| crystal | space group | case | method | result |
|---|---|---|---|---|
| NbTi | #65 | - | DFT-PBE | density of states within about 0.2 eV of the Fermi level 1.726 states/eV per atom; mean Fermi velocity 3.569 10⁵ m/s |
| C₃NbTaTi | #107 | (110) surface plane, 4.4 Å film | DFT (LDA) | density of states within about 0.2 eV of the Fermi level 0.401 states/eV per atom |